Calculated properties

1. Mg6Al2ScGaO12 in Pm: PBEsol (remark: doubtful) hole mass (harmonic mean over directions) 3.229 m_e
2. Al2HfMoO8 in Cm: SCAN (remark: doubtful) hole mass (harmonic mean over directions) 8.449 m_e
3. ScIn2AlGa2N6 in Cm: rev-vdW-DF2 hole mass (harmonic mean over directions) 0.689 m_e
4. ordered Sn0.25Ge0.5Si0.25O2 in Pm: rVV10 hole mass (harmonic mean over directions) 1.419 m_e
5. ordered Na0.5Li0.5AlO2 in C222_1: PBEsol hole mass (harmonic mean over directions) 2.647 m_e, shear modulus (Hill average) 43.41 GPa, Young's modulus (Hill average) 111.6 GPa, highest zone-centre vibration of the computed cell 861.5 cm⁻¹, energy of mixing from LiAlO2 and NaAlO2 in the P41212 structure 21.05 meV/atom, Poisson's ratio (Hill average) 0.285
6. TlGaSeTe in P3m1, sheet, 1 layer: PBE+D3(BJ) hole mass (harmonic mean over directions) 3.213 m_e
7. ordered Cs1.5K0.5PO3F in Pmn2_1: LAK (remark: doubtful) hole mass (harmonic mean over directions) 6.124 m_e
8. H5As2PO10 in P-1: rev-vdW-DF2 (remark: doubtful) hole mass (harmonic mean over directions) 4.474 m_e
9. Li4GeS4 in Cmcm: rSCAN (remark: doubtful) hole mass (harmonic mean over directions) 1.136 m_e
10. BaSrZrSnO6 in Pmmm: PBEsol (remark: doubtful) hole mass (harmonic mean over directions) 1.156 m_e
11. ordered PbSn0.5Ge0.5Cl4 in P2/m: optB88-vdW (remark: doubtful) hole mass (harmonic mean over directions) 1.472 m_e
12. MgTiSnO5 in Cmc2_1: r²SCAN (remark: doubtful) hole mass (harmonic mean over directions) 1.764 m_e
13. ordered BiSbSe0.5Te2.5 in Pm: rev-vdW-DF2 (remark: doubtful: the gap is so narrow that the bands may be inverted) hole mass (harmonic mean over directions) 0.096 m_e
14. ordered CdS0.5Te0.25Se0.25 in I-42m: PW91 hole mass (harmonic mean over directions) 0.197 m_e
15. ordered Hf0.75Zr0.25NCl in Cm, two-dimensional crystal, 2 layers: PBE+D3(BJ) hole mass (harmonic mean over directions) 2.352 m_e
16. ordered Sn0.5Ge0.5Se0.5S1.5 in Pm: r2SCAN+D3(BJ) (remark: doubtful) hole mass (harmonic mean over directions) 0.737 m_e
17. VCoNiSi3 in R3m: PBE (remark: doubtful) hole mass (harmonic mean over directions) 1.512 m_e
18. ordered KMgSb0.5As0.5 in Imma: LDA (remark: doubtful) hole mass (harmonic mean over directions) 0.558 m_e
19. ordered Cd0.6Zn0.4S0.6Se0.4 in R3m: PBE+U hole mass (harmonic mean over directions) 0.376 m_e
20. ScAlBr4Cl2 in P-1: PW91 hole mass (harmonic mean over directions) 0.785 m_e
21. SnO2 in P6_3mc, two-dimensional crystal, 2 layers: GLLB-SC (remark: doubtful) hole mass (harmonic mean over directions) 5.888 m_e
22. rucklidgeite (PbBi2Te4) in R-3m, sheet, 1 layer: r2SCAN+rVV10 hole mass (harmonic mean over directions) 0.262 m_e
23. WTeMo2O12 in P4: r²SCAN (remark: doubtful) hole mass (harmonic mean over directions) 1.842 m_e
24. ordered CdSe0.125S0.125Te0.75 in Cm: PBE hole mass (harmonic mean over directions) 0.167 m_e, energy of mixing from Cd4SeTe3 and Cd4STe3 in the Pm structure 0.298 meV/atom
25. ordered GeS0.5Se0.5 in P2_1/m: LDA hole mass (harmonic mean over directions) 0.438 m_e
26. SnSiO4 in C2: LDA hole mass (harmonic mean over directions) 3.865 m_e
27. MoW3S8 in R3m, sheet, 2 layers: PBE+D3(BJ) hole mass (harmonic mean over directions) 0.915 m_e
28. Cd2HgF6 in Immm: GLLB-SC (remark: doubtful) hole mass (harmonic mean over directions) 4.335 m_e
29. PtZnO2 in P4/nmm: LDA (remark: doubtful) hole mass (harmonic mean over directions) 1.929 m_e
30. Ti3VO8 in Cm: r²SCAN (remark: doubtful) hole mass (harmonic mean over directions) 4.698 m_e
31. Ga2Se2S in P1: PBE hole mass (harmonic mean over directions) 0.387 m_e, energy of mixing from Ga2Se3 and Ga2S3 in the Cc structure 5.324 meV/atom
32. HfSiZrTiO8 in Pmm2: vdW-DF-cx hole mass (harmonic mean over directions) 2.101 m_e